DFT results

## Y2Zn2Te (0001) surface [R-3m, no. 166]
r²SCAN results
WF: 4.50 eV

## Fe8Al3 (11-20) surface [R-3m, no. 166]
r²SCAN results
WF: 4.71 eV

## ThHf2N3 (0001) surface [P-3m1, no. 164]
r²SCAN results
WF: 3.21 eV

## alpha-WB [I41/amd], (105) surface
GGA-PBEsol results
WF: 5.05 eV

## GdAl4 (013) surface [Imma, no. 74]
r²SCAN results
WF: 3.96 eV

## TiPd2Al3 (103) surface [P4/mmm, no. 123]
r²SCAN results
WF: 4.75 eV

## La3Ir2 [R-3], (0001) surface
r²SCAN results
WF: 2.60 eV

## NbW4 (010) surface [C2/m, no. 12]
r²SCAN results
WF: 4.69 eV

## BaSn2 [P-3m1], (01-11) surface
r²SCAN+rVV10 results
WF: 3.74 eV

## AcGe2 (107) surface [I4_1/amd, no. 141]
r²SCAN results
WF: 3.65 eV

## face-centered cubic Pr (111) surface
r²SCAN results
WF: 3.16 eV
lab value: Pr (P63/mmc): work function = 2.7 eV (value at 0 K)

## Pd5Te6 (131) surface [C2/m, no. 12]
r²SCAN results
WF: 4.81 eV

## Nb6InAl [Pm-3], (312) surface
r²SCAN results
WF: 3.89 eV

## Zr5Pb3 [P63/mcm], (0001) surface
r²SCAN results
WF: 3.32 eV

## Sc5Te4 (120) surface [I4/m, no. 87]
r²SCAN results
WF: 3.25 eV

## TaAl (010) surface [Cmmm, no. 65]
r²SCAN results
WF: 4.12 eV